the fifth transition state in the aqueous cleavage of the Zr-O bond of Zr(OH)3-OZr(OH)3 (a cluster model of ZrO2) by HF2⁻ (3 further explicit waters, etchant at 1 mol/L, a path on which the metal first binds the new group; at this point: Zr-O breaks) was studied in B3LYP-D4/C-PCM, where its length of the Zr–O bond to the leaving group equals 3.472 angstrom and its imaginary frequency (absolute value) equals 62 1/cm. the third transition state for cleavage of the Zr–O bond in the ZrO2 cluster model Zr(OH)3-OZr(OH)3 by H2PO4⁻ in aqueous solution (3 further explicit waters, etchant at 1 mol/L, a path on which the metal first binds the new group; at this point: Zr-O forms) was studied in B3LYP-D4/C-PCM, where its length of the Zr–O bond to the leaving group equals 2.174 angstrom, its imaginary frequency (absolute value) equals 79 1/cm, its r(Zr–O, forming) equals 3.101 angstrom and its ∠(incoming group···central atom–leaving group) equals 82 degrees. Within ωB97X-D3(BJ), the gas-phase protolysis ZrCl4 + CH3OH → Zr(CH3O)Cl3 + HCl is found to have a Zr-O distance (new bond, first product) of 1.87 angstrom, a Mayer bond order of the new Zr-O bond in the first product of 1.06, a Hirshfeld atomic charge of zirconium in product 1 of 0.69 e, a length of the new hydrogen–chlorine bond in the second reaction product of 1.28 angstrom and a Mayer bond order (MBO) of the newly formed H–Cl bond in the second product of 0.99. Within PBE0-D3(BJ), gaseous Zr(OEt)4 is found to have a R(Zr-O), central atom-ligand of 1.926 angstrom, an IAO atomic charge at the Zr centre of 1.60 e and a q(Zr) of the central atom from Bader analysis of 2.65 e. the second transition state in the aqueous cleavage of the Zr-O bond of Zr(OH)3-OZr(OH)3 (a cluster model of ZrO2) by HBr (3 further explicit waters, etchant at 1 mol/L, its parts already together, a path on which the metal first binds the new group; at this point: Zr-O breaks) was studied in B3LYP-D4/C-PCM, where its length of the Zr–O bond to the leaving group equals 3.204 angstrom and its imaginary frequency (absolute value) equals 85 1/cm. the fourth transition state in the aqueous cleavage of the Zr-O bond of Zr(OH)2F-OZr(OH)3 (a cluster model of ZrO2) by HF with H3O⁺ (3 further explicit waters, etchant at 1 mol/L, its parts already together, a path on which the metal first binds the new group; at this point: Zr-O breaks) was studied in B3LYP-D4/C-PCM, where its length of the Zr–O bond to the leaving group equals 3.098 angstrom and its imaginary frequency (absolute value) equals 113 1/cm. Within B3LYP-D4/C-PCM, the fourth transition state in the aqueous cleavage of the Zr-O bond of Zr(OH)3-OZr(OH)3 (a cluster model of ZrO2) by HO2⁻ (keeping its O-O bond) (3 further explicit waters, etchant at 1 mol/L, a path on which the metal first binds the new group; at this point: 2 H transfers) is found to have a length of the Zr–O bond to the leaving group of 2.095 angstrom and an imaginary frequency (absolute value) of 408 1/cm. the first saddle point on the reaction path for Zr–O bond rupture by HF in water-solvated Zr(OH)3-OZr(OH)3 (cluster model for ZrO2) (3 further explicit waters, etchant at 1 mol/L, a path on which the metal first binds the new group; at this point: Zr-F forms) was studied in B3LYP-D4/C-PCM, where its length of the Zr–O bond to the leaving group equals 2.130 angstrom, its imaginary frequency (absolute value) equals 107 1/cm, its r(Zr–F, forming) equals 2.958 angstrom and its ∠(incoming group···central atom–leaving group) equals 74 degrees. gaseous Zr(OtBu)2⁻ (doublet, anion of: bis(tert-butoxo)zirconium) was studied in ωB97X-D3(BJ), where its Zr(center)–O(ligand) distance equals 1.980 angstrom and its angle O-Zr-O equals 178 degrees. the transition state in the aqueous cleavage of the Zr-O bond of Zr(OH)2F-OZr(OH)3 (a cluster model of ZrO2) by water (3 further explicit waters, in pure water, hydrolysis; at this point: Zr-O breaks) was studied in B3LYP-D4/C-PCM, where its length of the Zr–O bond to the leaving group equals 3.194 angstrom and its imaginary frequency (absolute value) equals 65 1/cm. the second TS in the Zr-O bond-breaking reaction of the ZrO2 model cluster ZrF3-OZr(OH)3 with HF2⁻(aq) (3 further explicit waters, etchant at 1 mol/L, a path on which the metal first binds the new group; at this point: Zr-F forms and H transfer) was studied in B3LYP-D4/C-PCM, where its length of the Zr–O bond to the leaving group equals 1.966 angstrom, its imaginary frequency (absolute value) equals 57 1/cm, its r(Zr–F, forming) equals 3.236 angstrom and its ∠(incoming group···central atom–leaving group) equals 68 degrees. Within ωB97X-D3(BJ), gaseous Zr(O)H2 (name: dihydridooxozirconium) is found to have a Zr–O interatomic distance of 1.720 angstrom, a Zr(center)–H(ligand) distance of 1.882 angstrom, an angle H-Zr-H of 115 degrees and a H-Zr-O bond angle of 108 degrees. Within B3LYP-D4/C-PCM, the transition state in the aqueous cleavage of the Zr-O bond of Zr(OH)3-OZr(OH)3 (a cluster model of ZrO2) by acid hydrolysis with H3O⁺ (3 further explicit waters, etchant at 1 mol/L, hydrolysis; at this point: Zr-O breaks) is found to have a length of the Zr–O bond to the leaving group of 3.281 angstrom and an imaginary frequency (absolute value) of 92 1/cm. the 3rd TS of Zr-O scission in ZrO2 wet etching (etchant H3PO4, water solvent, cluster model Zr(OH)3-OZr(OH)3) (3 further explicit waters, etchant at 1 mol/L, a path on which the metal first binds the new group; at this point: 2 H transfers) was studied in B3LYP-D4/C-PCM, where its length of the Zr–O bond to the leaving group equals 2.051 angstrom and its imaginary frequency (absolute value) equals 377 1/cm. Within ωB97X-D3(BJ), gaseous Zr(O)H (name: hydridooxozirconium) is found to have a Zr–O interatomic distance of 1.719 angstrom, a Zr–H interatomic distance of 1.865 angstrom and a H-Zr-O bond angle of 106 degrees. Within B3LYP-D4/C-PCM, INT2 for Zr–O cleavage by H2SO4 in the ZrO2 cluster model Zr(OH)3-OZr(OH)3 in aqueous solution (3 further explicit waters, etchant at 1 mol/L, its parts already together, a path on which the metal first binds the new group; at this point: with the bond whole and a new group other than water on the metal) is found to have a length of the Zr–O bond to the leaving group of 2.517 angstrom.